Formula & Space group & System & Theory & Share of the mode's kinetic energy (on the defect's N) & Share of the mode's kinetic energy (on an O 1.34 Å from the defect's N) & Share of the mode's kinetic energy (on an O 1.36 Å from the defect's N) \\
\hline
ordered Hf0.5Zr0.5O2 & No. 7 & Al_Zr-N_O, polar orthorhombic phase, Hf and Zr in alternate (001) planes, charge +3, at a 3-fold site of O, C1 symmetry, local vibrational mode: the highest of 2 & r2SCAN & 0.59 & 0.26 & 0.14 \\